Mg2CoIn (Cmcm) by DFT-r2SCAN -> elastic constant (C11) 93.6 GPa, elastic constant (C12) 66.2 GPa, elastic constant (C13) 24.8 GPa, elastic constant (C22) 116 GPa, elastic constant (C23) 14.2 GPa, elastic constant (C33) 93.7 GPa